a learned potential gives TaNb4Te4 (space group I4/m) (pair: Nb Ta) a lowest two-atom swap energy from a machine-learned potential of 0.26 eV and an energy above this structure of the most favorable alternative small-cell ordering from a machine-learned interatomic potential of 33 meV per atom. a learned potential predicts that ZrCuSiAs (space group P4/nmm) (pair: As Si) has a lowest two-atom swap energy from a machine-learned potential of 0.32 eV and an energy above this structure of the most favorable alternative small-cell ordering from a machine-learned interatomic potential of 38 meV per atom. a learned potential gives Hf3Zr3NiTe2 (space group P-62m) (pair: Hf Zr) a lowest two-atom swap energy from a machine-learned potential of 0.26 eV and an energy above this structure of the most favorable alternative small-cell ordering from a machine-learned interatomic potential of 28 meV per atom. a learned potential predicts that Lu4PbC2Sb (space group P-6m2) (pair: Pb Sb) has a lowest two-atom swap energy from a machine-learned potential of -0.13 eV and an energy above this structure of the most favorable alternative small-cell ordering from a machine-learned interatomic potential of -7 meV per atom. a learned potential predicts that PbNbS2 (space group P6_3/mmc) (pair: Nb Pb) has a lowest two-atom swap energy from a machine-learned potential of 6.86 eV. a learned potential gives NiAlSi (space group F-43m) (pair: Al Si) a lowest two-atom swap energy from a machine-learned potential of 0.40 eV and an energy above this structure of the most favorable alternative small-cell ordering from a machine-learned interatomic potential of 29 meV per atom.